First-principles data

When LiYAlPN4 [I-4, no. 82] is calculated with r2SCAN+U ΔSCF, the Stokes shift of Ce³⁺ is 0.18 eV.